Calculated properties

Compound  Symmetry  Case  Functional  Heat of formation [eV atom⁻¹]  experimental value
Co2PtS3  P63/mcm  -  r2SCAN+rVV10  -0.24  -
Ra₂NdBiO₆  I4/m  -  DFT (r2SCAN)  -2.54  -
Ni₂Ag₁₅O₃  P3̄m1  -  DFT (r2SCAN)  -0.26  -
radium dichloride  Fm3̄m  -  DFT (PBE)  -2.57  -
Nb₃Al₂N  P4₁32  -  DFT (r2SCAN)  -0.80  -
Li₁₅Al₂Si₃  R3m  -  DFT (PBE)  -0.21  -
Hg₃(AsO₄)I  Pc  -  HSE06+D3  -0.70  -
MnClF₂  I4/mcm  -  r2SCAN+U+rVV10  -2.19  -
UPt  Cmcm  -  DFT (r2SCAN)  -0.84  -
Cd₂As₂Te₅  C2  -  DFT (r2SCAN)  -0.18  -
Lu₃Pt₂CuIn₃  P6̄2m  -  DFT (r2SCAN)  -0.92  -
Sr₂CrRuO₆  P6₃mc  -  DFT (r2SCAN)  -2.40  -
LiEuAs  P6̄2m  -  DFT (PBE)  -1.05  -
Ti₃Co₂PdSb₃  Imm2  -  DFT (r2SCAN)  -0.60  -
BaLuCuSe3  Cmcm  -  r2SCAN+rVV10  -1.81  -
K₃Ag₂Au₇Se₆  C2/m  -  hybrid DFT (HSE06)  -0.50  -
LiV2Cl5  C2221  -  r2SCAN+U+rVV10  -1.67  -
Fe₆Rh₂N  Cmmm  -  DFT (r2SCAN)  0.01  -
Cs₂PdI₆  I4/mmm  -  DFT (PBE)  -0.80  -
La₂MgBi₂I₂  R3̄m  -  r2SCAN+rVV10  -1.16  -
PtPb₂  Pa3̄  -  DFT (r2SCAN)  -0.19  -
ScMgNiAl  C2/m  -  DFT (r2SCAN)  -0.41  -
copper cyanide  Cmc2₁  spin-restricted  DFT (r2SCAN)  0.43  CuCN (phase not stated): formation enthalpy = 96.2 kJ/mol, or 0.332 eV/atom (298 K)
Ti₂W₃C₅  P6̄m2  spin-restricted  DFT (r2SCAN)  -0.52  -
Mg₂Rh₃Bi  P3̄m1  -  DFT (r2SCAN)  -0.43  -
CrVO₂F₄  P1  -  r2SCAN+rVV10  -2.90  -
KNa4F5  C2/m  -  r2SCAN+U  -2.92  -
MnNi2Zn2  P2/m  -  DFT (r2SCAN)  -0.20  -
gamma-Ag2WO4  Fd-3m  -  r2SCAN+U  -1.34  Ag2WO4 (phase not stated): formation enthalpy = -221.2 kcal/mol (298 K)
TaV₂Si  P4₂/mmc  -  DFT (r2SCAN)  -0.36  -
Na₂AgZnF₆  P2₁/c  -  DFT (r2SCAN)  -2.36  -
Ni2MnTeO6  R3  -  DFT (r2SCAN)  -1.33  -